Calculated properties

Compound	System	Functional	Remark	Result
clean m-HfO$_{2}$(001)	etch step HBr(g) → Br (on 2 Hf) + H (on 1 O) (HBr splitting its H-Br bond, starting over Hf and O), cell area 1.06 nm²	r²SCAN+rVV10	not checked against measurements; no saddle was found; the surface is metastable, as it has a lower form	activation barrier (from the start of the path) 0.00 eV
H/Si(111) at a coverage of one H on every top-layer Si atom	etch step (*Si)3SiH + F(g) → (*Si)3Si• + HF(g) (F• taking H), in-plane cell area of 1.15 nm²	r²SCAN+rVV10	this method missed its lab check on barriers; a lower path may exist; no saddle was found; semilocal DFT tends to lower or remove radicals' barriers	activation barrier (from the start of the path) 0.00 eV; overall barrier (largest rise from any state to a later one, desorption included) 0.18 eV
a-SiO$_{2}$ slab with 4.1 surface OH per nm²	reaction toluidine → C7H8N* + H* (by N-H scission, opening one of the surface's Si-O bonds; toluidine = p-toluidine), supercell area of 1.45 nm²	r²SCAN+rVV10	this method missed its lab check on barriers; one patch of a glass that a learned potential made; the slab has a lower form	activation barrier (from the adsorbed state) 1.46 eV; transition-state energy (relative to the separated reactants) 0.31 eV
a-Ta$_{2}$O$_{5}$ slab with 4.7 surface OH per nm²	reaction C5H13O2Si* + H* → C3H8 + C2H6O2Si* at a full inhibitor layer of trimethoxy(propyl)silane (bound by Si(nPr)(OMe)3 + H* → SiC5H13O2* + CH4O; 1.6 per nm²), supercell area of 1.27 nm²	optB88-vdW//r²SCAN+rVV10	r2SCAN+rVV10 missed its lab check on layers' densities and losses; one patch of a glass that a learned potential made; the slab has a lower form	activation barrier 1.83 eV; reaction energy (to the separated products) 0.57 eV
β-Si$_{3}$N$_{4}$(0001) surface terminated with 6.0 OH nm⁻² and 6.0 NH nm⁻²	reaction N-H* + Ru(EtCp)(NC4H4) → N-Ru(EtCp)* + pyrrole (Ru(EtCp)(NC4H4) = (ethylcyclopentadienyl)(pyrrolyl)ruthenium), supercell area of 1.50 nm²	rev-vdW-DF2//r²SCAN+rVV10	r2SCAN+rVV10 missed its lab check on barriers; a higher saddle may lie on the way; other bonds change too; the saddle may be that of another motion; the slab has a lower form	activation barrier (from the adsorbed state) 1.51 eV; transition-state energy (relative to the separated reactants) 0.53 eV
clean (2×1)-reconstructed Si$_{0.5}$Ge$_{0.5}$(001) under −2.0% epitaxial strain, matched to Si	reaction AsH3(g) → AsH2* + H* (dissociative adsorption) at the two atoms of one dimer (bare Ge and bare Ge), surface supercell of 2.36 nm²	HSE06-D3(BJ)//r²SCAN+rVV10	r2SCAN+rVV10 missed its lab check on barriers; one random arrangement of the alloy	activation barrier (from the adsorbed state) 0.91 eV; transition-state energy (relative to the separated reactants) -0.13 eV; reverse barrier 1.71 eV
clean Cu(111)	reaction Ru(EtCp)(dmpd) → C14H19Ru* + H* (by C-H scission; Ru(EtCp)(dmpd) = (2,4-dimethylpentadienyl)(ethylcyclopentadienyl)ruthenium), supercell area of 0.88 nm²	optB88-vdW//r²SCAN+rVV10	r2SCAN+rVV10 missed its lab check on barriers; crowded by its periodic images	activation barrier (from the adsorbed state) 1.34 eV; transition-state energy (relative to the separated reactants) 0.19 eV
clean Ru(0001)	reaction Mo(NtBu)2(NMe2)2 → C12H29MoN4* + H* (by C-H scission; Mo(NtBu)2(NMe2)2 = bis(tert-butylimido)bis(dimethylamido)molybdenum), supercell area of 1.57 nm²	RPBE//r²SCAN+rVV10	r2SCAN+rVV10 missed its lab check on barriers	activation barrier (from the adsorbed state) 0.51 eV; transition-state energy (relative to the separated reactants) 1.07 eV
a-Al$_{2}$O$_{3}$ slab with 7.2 surface OH per nm²	reaction O-H* + SnCl4 → O-SnCl3* + HCl, supercell area of 1.11 nm²	optB88-vdW//r²SCAN+rVV10	r2SCAN+rVV10 missed its lab check on barriers; one patch of a glass that a learned potential made; other bonds change too; the products lie above the transition state; the slab has a lower form	activation barrier (from the adsorbed state) 0.61 eV; transition-state energy (relative to the separated reactants) -0.88 eV
BPSG oxide with atomic ratios B/Si = 3/14 and P/Si = 2/14 (simulation cell Si$_{28}$B$_{6}$P$_{4}$O$_{75}$)	reaction B-O + HF → B-F + H-O of one molecule with one B-O bond, at the bond site of the lowest-energy saddle point identified	PBE0-D3(BJ) on r²SCAN+rVV10 geometries	barely checked against measurements; the glass is a bond-switching model; probably about 0.2 eV too low, to judge by coupled cluster on molecules; the molecule may have easier ways to react; the attacked bond doesn't fully break	activation barrier (from the molecule's lowest state beside the bond) 1.00 eV
a-TiO$_{2}$ slab with 4.1 surface OH per nm²	reaction MoO2Cl2 → MoO2Cl* + Cl*, supercell area of 1.46 nm²	optB88-vdW//r²SCAN+rVV10	r2SCAN+rVV10 missed its lab check on barriers; one patch of a glass that a learned potential made	activation barrier (from the adsorbed state) 0.44 eV; transition-state energy (relative to the separated reactants) -0.82 eV
clean (10-10) facet of wurtzite-phase ZnO	reaction HfCl3* → HfCl2* + Cl* (further dissociation; following HfCl4 → HfCl3* + Cl*; the grafted Hf is bonded to three O of the surface), surface supercell of 1.34 nm²	HSE06-D3(BJ)//r²SCAN+rVV10	not checked against measurements	activation barrier 0.05 eV; reverse barrier 0.51 eV
bare TiN(100)	reaction [C5H7O2]* + Ru(C6H6)(chd) → [C5H7O2]Ru(C6H6)* + chd (Ru(C6H6)(chd) = (benzene)(1,3-cyclohexadiene)ruthenium) at a full inhibitor layer of acetylacetone (enol) (bound by Hacac → C5H7O2* + ½ H2; 3.4 per nm²), less one molecule per cell,, 1.78 nm² cell	r²SCAN+rVV10	not checked against measurements; a higher saddle may lie on the way; from a constrained structure, not a true saddle; its electronic state is in doubt	activation barrier (from the adsorbed state) 3.12 eV